Simulation summary

With transition-state theory on rev-vdW-DF2//r2SCAN+rVV10, we obtain for the reaction O-H* + InMe3 → O-InMe2* + CH4 (InMe3 = trimethylindium) at a full inhibitor layer of aniline (bound by aniline + OH* → C6H6N* + H2O; 4.2 per nm²) on a-HfO2 (6.7 OH/nm²) (cell footprint 1.19 nm², gas pressure set to 10 Pa) (remark: not checked against measurements; one patch of a glass that a learned potential made; with estimated vibrations) a log10 of net reaction events per site per second at 150 °C, disregarding competing reactions of -14.7, a log10 of net reaction events per site per second at 250 °C, disregarding competing reactions of -12.5 and a log10 of net reaction events per site per second at 350 °C, disregarding competing reactions of -11.0.

With transition-state theory on rev-vdW-DF2//r2SCAN+rVV10, we obtain for the reaction O-H* + Ni(dmap)2 → O-Ni(dmap)* + Hdmap (Ni(dmap)2 = bis(1-dimethylamino-2-propoxo)nickel) at a full inhibitor layer of (dimethylamino)trimethylsilane (bound by SiMe3(NMe2) + H* → SiC3H9* + C2H7N; 2.8 per nm²), less one molecule per cell, on amorphous SiO2 with 4.1 OH per nm² (1.45 nm² cell, gas at 10 Pa) (remark: not checked against measurements; its electronic state is in doubt; no saddle was found; one patch of a glass that a learned potential made; the products lie above the transition state; the slab has a lower form; with estimated vibrations) a log10 of net reaction events per site per second at 150 °C, disregarding competing reactions of -3.3, a log10 of net reaction events per site per second at 250 °C, disregarding competing reactions of -1.7 and a log10 of net reaction events per site per second at 350 °C, disregarding competing reactions of -0.6.

Calculations on the reaction [C3H3N2]* + Ru(EtCp)2 → EtCp* + [C3H3N2]Ru(EtCp)* (Ru(EtCp)2 = bis(ethylcyclopentadienyl)ruthenium) at a full inhibitor layer of imidazole (bound by imidazole → C3H3N2* + ½ H2; 3.9 per nm²), less one molecule per cell, on clean TiN (100) facet (cell footprint 1.78 nm², gas pressure set to 10 Pa) with transition-state theory on optB88-vdW//r2SCAN+rVV10 (remark: not checked against measurements; a lower path may exist; from a constrained structure, not a true saddle; the constraint may raise the top; the product can fall back, so it assumes a further step that takes 1 s; with estimated vibrations) yield a log10 of net reaction events per site per second at 150 °C, disregarding competing reactions of -14.4, a log10 of net reaction events per site per second at 250 °C, disregarding competing reactions of -11.6 and a log10 of net reaction events per site per second at 350 °C, disregarding competing reactions of -10.2.

Calculations on the reaction Al(iBu)3 → Al(iBu)2* + iBu* (Al(iBu)3 = triisobutylaluminium) at a full inhibitor layer of (dimethylamino)trimethylsilane (bound by SiMe3(NMe2) → SiC5H14N* + ½ H2; 2.0 per nm²) on clean (110) surface of tungsten (cell footprint 1.48 nm², gas pressure set to 10 Pa) with transition-state theory on optB88-vdW//r2SCAN+rVV10 (remark: not checked against measurements; from a constrained structure, not a true saddle; the inhibitors move aside, over an unknown barrier; the product can fall back, so it assumes a further step that takes 1 s; with estimated vibrations) yield a log10 of net reaction events per site per second at 150 °C, disregarding competing reactions of -24.5, a log10 of net reaction events per site per second at 250 °C, disregarding competing reactions of -22.9 and a log10 of net reaction events per site per second at 350 °C, disregarding competing reactions of -21.9.

Calculations on the reaction HfCp(NMe2)3 → C11H22HfN3* + H* (by C-H scission; HfCp(NMe2)3 = (cyclopentadienyl)tris(dimethylamido)hafnium) at a full inhibitor layer of isopropanol (bound by iPrOH → C3H7O* + ½ H2; 3.4 per nm²) on bare Cu(111) (1.48 nm² cell, gas at 10 Pa) with transition-state theory on r2SCAN+rVV10 (remark: not checked against measurements; a product has no bond to the surface, and might desorb; assumes that the H is carried off; the inhibitors move aside, over an unknown barrier; with estimated vibrations) yield a log10 of net reaction events per site per second at 150 °C, disregarding competing reactions of -7.7, a log10 of net reaction events per site per second at 250 °C, disregarding competing reactions of -6.7 and a log10 of net reaction events per site per second at 350 °C, disregarding competing reactions of -6.0.

Calculations on the reaction TiBr4 → TiBr3* + Br* at a full inhibitor layer of aniline (bound by aniline → C6H6N* + ½ H2; 1.9 per nm²) on bare Ru(0001) (1.57 nm² cell, gas at 10 Pa) with transition-state theory on r2SCAN+rVV10 (remark: not checked against measurements; from a constrained structure, not a true saddle; with estimated vibrations) yield a log10 of net reaction events per site per second at 250 °C, disregarding competing reactions of 4.1, a log10 of net reaction events per site per second at 400 °C, disregarding competing reactions of 4.0 and a log10 of net reaction events per site per second at 550 °C, disregarding competing reactions of 4.0.